monoclinic GeSi5N8 (Pm, No. 6) by AM05 → calculated band gap 3.91 eV
trigonal HfTiS4 (P3m1, No. 156) by PBE+D3(BJ) (remark: doubtful: the gap is so narrow that the bands may be inverted) → mean electron effective mass 0.92 electron masses